Computed values

Compound; Symmetry; Functional; Average volume per atom [Å3/atom]
EuPd3; Pm-3m; GGA-PBEsol; 17.2
orthorhombic PdPt5AlIn; Immm, #71; GGA-PBEsol; 15.2
tetragonal MgVRu2; P4/mmm, #123; PET-MAD-S 1.6 (machine-learned potential); 14.1
orthorhombic Ta3Al; Cmcm, #63; r²SCAN+SOC; 17.3
MgCd2Cu; Fmmm; GGA-PBEsol; 17.5
Zr2TeSe; Pmc21; vdW-DF-cx; 22.5
monoclinic Sc6Zn2CS; C2/m, #12; GGA-PBEsol; 18.4
rhombohedral NaCeSe2; R-3m, #166; MACE-MPA-0+D3(BJ) (machine-learned potential); 26.3